Calculated properties

formula	space group	case	functional	remark	result
ordered Pt3Si0.25Ge0.75	Cm	-	DFT (r2SCAN)	-	theoretical band gap 0.0 eV
MgZn3Sn2O8	C2/m	-	hybrid DFT (HSE06)	-	theoretical widest gap near the Fermi level 3.062 eV; theoretical gap between filled and empty levels 3.062 eV
MgY2Ag	P4/mmm	(110)-oriented surface, slab thickness = 5.2 Å	PET-OMat-S (machine-learned potential)	-	surface energy 0.9 J/m2
Ca6PdSb2	P-62m	-	hybrid DFT (HSE06)	doubtful: it includes the strain energy of another functional's geometry	formation energy -0.8 eV/atom
La3Y2Au3	-	(001)-oriented film, ~11 Å thick, indexed on the ordered crystal's axes	MS-B86bl	-	work function 2.8 eV
BaAu8Cu4	C2/m	gold-site indium (14-fold site), 1/16 substitution	MACE-MPA-0 (machine-learned potential)	-	substitution energy -0.2 eV
stannite CuZn2InS4	-	zinc-site gallium, 1/8 substitution	DFT (r2SCAN)	-	substitution energy 1.6 eV
Sr2Ir3Rh	R-3m	-	r2SCAN+SOC	-	density of states within about 0.4 eV of the Fermi level 0.899 states/eV per atom
RuIr3	Pm-3m	(111) surface, 4.4 Å film	DFT (LDA)	doubtful: it includes the strain energy of another functional's geometry	surface energy 3.3 J/m2
Ba2CdS3	Pnma	sulfur-site chlorine (site 1 of 3), 1/24 substitution	DFT (r2SCAN)	-	lattice constant a 8.966 Å; lattice constant b 4.410 Å; lattice constant c 17.37 Å; mean distance from the doped site to its 2 nearest neighbours 2.758 Å; change in volume per atom 0.702 %
VRuCoPt	Pmmm	neutral ruthenium-on-vanadium antisite, 32-atom host supercell	hybrid DFT (HSE06)	-	density of states within about 0.4 eV of the Fermi level 0.513 states/eV per atom
Al2Se2S	P1	-	RPA@r2SCAN	-	formation energy -1.2 eV/atom
Mo3VTe8	Imm2	neutral molybdenum-on-tellurium antisite (site 3 of 4), 24-atom cell, μi = μi(pure element)	r2SCAN+rVV10	doubtful: it includes the strain energy of another functional's geometry	formation energy 4.3 eV
Hf2W2C3Si	P6_3/mmc	-	DFT (r2SCAN)	-	lattice constant a 3.169 Å; lattice constant c 23.39 Å
GaBNP	-	gallium-site germanium in a sheet, 1/8 substitution	r2SCAN+D3(BJ)	-	work function 3.4 eV
CuInGeO4	Cc	Cr substituting for Ge, 1 in 4	vdW-DF2	doubtful: differences from other cells or methods may come from unequal k-meshes, smearings or other settings	largest spin moment on one atom 1.796 μB